First-principles data

Crystal & Symmetry & Case & Functional & ΔE vs. the undeformed cell [meV/atom] & Uniaxial tensile stress (negative in compression) [GPa] \\
\hline
Mo$_2$Si$_6$W & No. 21 & -0.8% strain applied along the [001] axis & r²SCAN & 1.054 & -3.108 \\